- Bi₂S₂Sb₄Te₇ in P3m1, V_S (q = 0) (3-fold site), 45 atoms per supercell: HSE06+D3(BJ) calculated gap between filled and empty levels 0.055 eV
- Ge₃Sb₂Se₂Te₄ in Cm, Se_Sb (q = 0) (site 2 of 2), 33-atom simulation cell, with respect to the elemental phases: r2SCAN+rVV10 defect formation energy 0.86 eV
- AlNTi in I-4m2, Ti_Al (q = 0), 30 atoms per supercell: DFT-r2SCAN (remark: doubtful: the average over energy may be far from the value at the Fermi level itself, and can even change the other way) density of states within about 0.4 eV of the Fermi level 0.491 states/eV per atom
- NdCuAl3 in I4mm: DFT-r2SCAN density of states within about 0.2 eV of the Fermi level 0.501 states/eV per atom, spin polarisation near the Fermi level 38.17 %, largest spin moment on one atom 2.800 μB
- Ga₃Mn₂(110) surface in P4/m, film 8.5 angstroms in thickness: HISS largest spin moment on one atom 4.462 μB
- ordered MgMo₀.₅W₀.₅Se₄ in P2: AM05 energy of formation -0.43 eV per atom
- ordered MgPbS₁.₇₅Se₀.₂₅ in C2/m: DFT-HSE06 calculated widest gap near the Fermi level 1.123 eV, calculated gap between filled and empty levels 1.123 eV
- IrNi₄, slab cut parallel to the (100) plane, approximately 8 Å thick, {310} in cubic notation, with iron replacing the outermost nickel: vdW-DF-cx net moment 0.89 μB per atom
- Pt5Au4 in I4/mmm, (110) surface, 12.0 Å film: EAM (force field) surface energy 0.52 J/m²
- N₅Nb₄(100) surface in I4/m, film 6.8 angstroms in thickness: HISS+SOC (remark: doubtful: it includes the strain energy of another functional's geometry) surface energy 2.08 J/m²
- Ca₂Pt₃Si₄Ta in P-4m2: DFT-HSE06 density of states within about 0.4 eV of the Fermi level 0.307 states/eV per atom
- cristobalite-like GeSe₂ in I-42d, Re_Ge, 1-in-10 replacement: DFT-HSE06 (remark: doubtful) calculated widest gap near the Fermi level 1.214 eV [experiment: undoped GeSe2 (amorphous): optical gap 2.18 eV (298 K, Tauc gap)]
- CoPtW₂(100) surface in I4/mmm, film 5.6 angstroms in thickness: EAM (force field) surface energy 2.43 J/m²
- Mg4Ag5Zn, (110) film, about 9 Å thick, with In for the outermost Mg: DFT-HSE06 work function 4.43 eV
- Ni₂PdZn₃, slab cut parallel to the (110) plane, roughly 8 Å in thickness, outermost Ni sites occupied by Mn: DFT-PBEsol mean distance to the nearest neighbour 2.508 Å, height between the outermost atoms 6.428 Å, distance from a replaced site to the nearest atom of the rest of the film 2.476 Å
- Sc3AlO6 in C2/m, neutral O vacancy (3-fold site), 40-atom cell, from the pure elements: DFT-r2SCAN defect formation energy 6.71 eV